Calculated properties

r2SCAN+rVV10 gives potassium copper rhodium chloride (K₂CuRhCl₆) (space group Fm3̄m, cubic) a mass density of 3.43 g/cm^3, an E_compound − E_competing phases of 10 meV per atom and a cohesive energy per atom of 3.40 eV per atom. r²SCAN predicts that cesium manganese telluride (Cs₂Mn₃Te₄) (space group Ibam, orthorhombic) has a mass density of 4.82 g/cm^3, an E_compound − E_competing phases of -81 meV per atom and a cohesive energy per atom of 3.21 eV per atom. r²SCAN gives RbSbO₂ (space group C2/c, monoclinic) a mass density of 4.71 g/cm^3, an E_compound − E_competing phases of -49 meV per atom and a cohesive energy per atom of 3.88 eV per atom. r2SCAN+U predicts that lithium manganese oxide (Li₂Mn₃O₆) (space group C2/m, monoclinic) has a mass density of 4.41 g/cm^3, an E_compound − E_competing phases of 50 meV per atom and a density of states at the Fermi level of 0.17 per eV per atom. r²SCAN predicts that manganese iron sulfide (MnFeS₂) (space group Pmn2₁, orthorhombic) has a mass density of 3.48 g/cm^3 and a cohesive energy per atom of 4.22 eV per atom. r²SCAN gives PdCuBe₂ intermetallic (space group P4/mmm, tetragonal) a mass density of 7.50 g/cm^3, a cohesive energy per atom of 4.21 eV per atom and a density of states at the Fermi level of 0.255 per eV per atom. r²SCAN gives V2MoB6 (space group P6/mmm) a mass density of 6.00 g/cm^3, an E_compound − E_competing phases of 60 meV per atom, a cohesive energy per atom of 6.40 eV per atom and a density of states at the Fermi level of 0.39 per eV per atom. r²SCAN gives Li₂CaNi₉ intermetallic (space group R3̄m, rhombohedral) a mass density of 6.29 g/cm^3, a cohesive energy per atom of 3.94 eV per atom and a density of states at the Fermi level of 0.757 per eV per atom.